Formula	Space group	Method	Mean distance from Bi to its 2 nearest neighbours [Å]	Mean distance from As to its 2 nearest neighbours [Å]
Ba$_{4}$Cd$_{2}$BiAs$_{3}$	No. 8	r²SCAN	3.111	2.838